Formula & Symmetry & System & Method & Result \\
\hline
hexagonal UPd2Al3 & No. 191 & - & r²SCAN & charge-current spin polarization P_j (majority spin positive) 0.00 %; minimum directional plasma frequency 3.42 eV; free-carrier plasma frequency along the direction where it is highest 4.52 eV; electron mean free path–resistivity product λρ_0 20.7 10⁻¹⁶ Ω m²; ρ_0λ along the optimal transport axis 17.0 10⁻¹⁶ Ω m²; resistivity times electron mean free path along the axis where the product is largest 23.2 10⁻¹⁶ Ω m² \\
FeSi-type OsSi & P213 & (210) surface & r²SCAN & surface formation energy 2.53 J m-2 \\